According to OFR2, IrPtCuAl in No. 47 has an enthalpy of formation of -0.52 eV per atom. According to optPBE-vdW, Au2HgGeS2Te2 in No. 5 has an enthalpy of formation of -0.13 eV per atom. At the LDA level, Rb3BiF6 in R3 shows an enthalpy of formation of -2.80 eV per atom. According to r2SCAN+D3(BJ), Be2TeSe in Cmmm has an enthalpy of formation of -0.59 eV per atom.